DFT-r2SCAN run on Ba2Cl2MnO2 (No. 139) (remark: not the ground state) finished: largest on-site spin moment = 4.297 μ_B
DFT-r2SCAN run on Ni2O5S7Ta4 (No. 38) finished: mass density = 5.682 g/cm^3, average nearest-neighbor distance = 2.011 angstrom, cell length a = 9.886 angstrom, lattice parameter b = 7.897 angstrom, unit cell dimension c = 8.577 angstrom, average distance between O and its 3 nearest neighbours = 2.163 angstrom